Computed values

- MoF5* dissociation to MoF4* + F* on H/Mo(110) with 10.7 H atoms/nm², A = 1.12 nm²: harmonic transition-state theory on RPBE//rev-vdW-DF2 (remark: may be too fast, as any rise to the separated fragments isn't counted) log10 of the unblocked reaction probability per gas-surface encounter at 300 °C (no blocking by the layer) 0.0
- reaction Ir(MeCp)(chd)* → Ir(cyclo[C(CH2)CHCHCHCH])(chd)* + H* on Ir(211) precovered with 7.7 CO per nm², 1.82 nm² cell, chd: 1,3-cyclohexadiene: harmonic transition-state theory on r2SCAN+rVV10//rev-vdW-DF2 (remark: the same calculation in rev-vdW-DF2 missed its lab check on clean surfaces' barriers; any barrier to entering the layer is left out; may be too fast, as any rise to the separated fragments isn't counted) log10 of the unblocked reaction probability per gas-surface encounter at 300 °C (no blocking by the layer) 0.0
- reaction Ru(PhEt)(chd)* → Ru(chd)* + PhEt* on Ru(10-15) precovered with 5.9 NH per nm², 1.69 nm² cell, PhEt: ethylbenzene, chd: 1,3-cyclohexadiene: harmonic transition-state theory on RPBE//rev-vdW-DF2 (remark: the layer rearranges into a higher form than its reference, and a lower one may exist; the search may have missed a lower arrangement of the layer; may be too fast, as any rise to the separated fragments isn't counted) log10 of the unblocked reaction probability per gas-surface encounter at 300 °C (no blocking by the layer) -15.8